r²SCAN gives AgGa₃Mg₄ (#51) a Drude plasma frequency of 7.06 eV, a Fermi velocity vF (rms) of 10.4 ×10⁵ m/s, a ρ0λ product of 11.0 ×10⁻¹⁶ Ω m², a ħω_p,min of 6.61 eV, a maximum plasma frequency of 7.45 eV and a figure of merit ρλ along the optimal transport axis of 10.2 ×10⁻¹⁶ Ω m².
r²SCAN+rVV10 gives SrI₂ (strontium iodide) (#61) a mh* (∥ a) of 0.84 m₀, a hole effective mass along the c axis of 9.6 m₀ and a hole effective mass along [010] of 11 m₀.
r²SCAN+rVV10 predicts that CaCl₆RbRh (#149) has a computed direct gap Eg^dir of 2.30 eV.
r²SCAN+rVV10 predicts that Ba2AgPuS5 (Cmc21) has a ⟨V_Bader⟩(Ag) of 20.0 Å^3, a ⟨V_Bader⟩(Ba) of 25.8 Å^3, a ⟨V_Bader⟩(Pu) of 18.8 Å^3 and a ⟨V_Bader⟩(S) of 28.5 Å^3.